Computed values

Na2ReF6 [P42/mnm] by DFT (r2SCAN) → hole effective mass mh* in the (001) plane 12 m_e
CeFrCl5 [No. 71] by r2SCAN+U → b-axis hole effective mass 2.8 m_e, hole effective mass along a 5.8 m_e
Mg2SrO3 [No. 71] by DFT (r2SCAN) → b-axis hole effective mass 0.58 m_e, effective mass of holes in the c direction 1.9 m_e, hole effective mass along a 2.2 m_e
Tl2KCsBr4 [No. 10] by r2SCAN+rVV10 → hole effective mass at 15° from the normal to the bc plane 1.5 m_e, b-axis hole effective mass 1.8 m_e, mh* (15° from c) 1.9 m_e
HfCuF6 [No. 12] by DFT (r2SCAN) → hole effective mass at 13 degrees from the direction perpendicular to the ab plane 20 m_e
BaPbSe2 [Pmm2] by r2SCAN+rVV10 → b-axis hole effective mass 0.37 m_e, effective mass of holes in the c direction 0.46 m_e, hole effective mass along a 0.56 m_e
MgNiMoO(PO4)2 [Pnma] by r2SCAN+U → b-axis hole effective mass 1.2 m_e, effective mass of holes in the c direction 4.6 m_e
VSrH2O [No. 140] by DFT (r2SCAN) → hole effective mass mh* in the (001) plane 13 m_e, effective mass of holes in the c direction 3.9 m_e
BiSr2Fr2Sb [No. 99] by r2SCAN+rVV10 → hole effective mass mh* in the (001) plane 3.1 m_e, effective mass of holes in the c direction 0.59 m_e
BiAgBaTe3 [No. 11] by r2SCAN+rVV10 → b-axis hole effective mass 0.33 m_e, hole effective mass along a 4.5 m_e, hole effective mass perpendicular to the ab plane 45 m_e
ThAgRbTe3 [No. 63] by r2SCAN+rVV10 → hole effective mass along a 0.29 m_e, effective mass of holes in the c direction 1.2 m_e, b-axis hole effective mass 4.3 m_e
C16H20MnN8O6 [No. 2] by r2SCAN+rVV10 → hole effective mass at 19 degrees from the direction perpendicular to the ab plane 13 m_e
Au6Cs4S5 [No. 157] by r2SCAN+rVV10 → hole effective mass mh* in the (001) plane 5.9 m_e, effective mass of holes in the c direction 5.5 m_e
MoMgKF6 [No. 74] by r2SCAN+U → b-axis hole effective mass 1.4 m_e, hole effective mass along a 49 m_e
Ga2RaTe4 [No. 97] by r2SCAN+rVV10 → hole effective mass mh* in the (001) plane 0.93 m_e, effective mass of holes in the c direction 0.69 m_e
Tl2PbIn2Cl6 [C2/m] by r2SCAN+rVV10 → b-axis hole effective mass 0.86 m_e, mh at 19° to [100] 0.99 m_e, hole effective mass at 19 degrees from the direction perpendicular to the ab plane 9.5 m_e
BaAs2O6 [No. 193] by DFT (r2SCAN) → hole effective mass mh* in the (001) plane 4.0 m_e, effective mass of holes in the c direction 2.6 m_e
Ba2OF2 [No. 72] by DFT (r2SCAN) → effective mass of holes in the c direction 2.9 m_e, hole effective mass along a 13 m_e, b-axis hole effective mass 23 m_e
Rb2CsOCl [No. 38] by r2SCAN+rVV10 → effective mass of holes in the c direction 0.46 m_e, hole effective mass along a 17 m_e
Mg2TeS4 [No. 43] by DFT (r2SCAN) → effective mass of holes in the c direction 0.69 m_e, b-axis hole effective mass 1.2 m_e, hole effective mass along a 1.4 m_e
CrScS3 [No. 148] by DFT (r2SCAN) → hole effective mass mh* in the (001) plane 1.4 m_e, effective mass of holes in the c direction 1.3 m_e
Na2AsS3 [No. 12] by DFT (r2SCAN) → b-axis hole effective mass 0.82 m_e, hole mass mh at 16 degrees from [101] 3.6 m_e, hole mass mh at 9 degrees from [10−1] 7.1 m_e
AlCuLaSrO5 [No. 57] by DFT (r2SCAN) → b-axis hole effective mass 0.30 m_e, effective mass of holes in the c direction 0.55 m_e
TiCu2Cs2Se4 [No. 132] by r2SCAN+rVV10 → hole effective mass mh* in the (001) plane 1.3 m_e, effective mass of holes in the c direction 2.8 m_e